DFT results

compound & symmetry & system & method & remark & result \\
\hline
Ta2V3Si & P63/mmc & (11-20) surface & PET-MAD, on structures that it relaxed and DFT didn't & on (11−20), with the saddle 0.03 eV below the gas & MLIP activation barrier E$_a$ for CH$_4$ dissociation from the gas phase at MLIP-optimized geometries 0.00 eV \\
hexagonal Zn$_9$Ir$_2$Ru & P6$_3$/mmc, hexagonal & (0001) surface & PET-MAD, on structures that it relaxed and DFT didn't & on (0001), next to Ir & MLIP activation barrier E$_a$ for CH$_4$ dissociation from the gas phase at MLIP-optimized geometries 0.79 eV; dissociation barrier of adsorbed CH$_4$ (MLIP, on MLIP-relaxed structures) 0.97 eV; transition-state energy for CH$_4$ dissociation (MLIP energies and geometries) 0.79 eV; CH$_4$ dissociation final-state energy E$_{FS}$ (adjacent fragments, ML potential energies and geometries) 0.39 eV \\
trigonal V$_7$HfS$_{14}$ & P$\bar{3}$, trigonal & (0001) surface & PET-MAD, on structures that it relaxed and DFT didn't & on the Hf side of (0001), C next to Hf, H to S & MLIP activation barrier E$_a$ for CH$_4$ dissociation from the gas phase at MLIP-optimized geometries 0.92 eV; dissociation barrier of adsorbed CH$_4$ (MLIP, on MLIP-relaxed structures) 1.57 eV; transition-state energy for CH$_4$ dissociation (MLIP energies and geometries) 0.92 eV; CH$_4$ dissociation final-state energy E$_{FS}$ (adjacent fragments, ML potential energies and geometries) 0.07 eV \\
cubic V$_3$Si & - & (100) surface & PET-MAD, on structures that it relaxed and DFT didn't & on (100), with the saddle 0.13 eV below the gas & MLIP activation barrier E$_a$ for CH$_4$ dissociation from the gas phase at MLIP-optimized geometries 0.00 eV \\